Computed values

When monoclinic Mg4Hg3CdS2Se6 in Cm is calculated with WC (remark: doubtful: it includes the strain energy of another functional's geometry), the alloy formation enthalpy from the P3m1 parent compounds Cd2Mg2SSe3 and Hg2Mg2SSe3 is -1.058 meV atom⁻¹.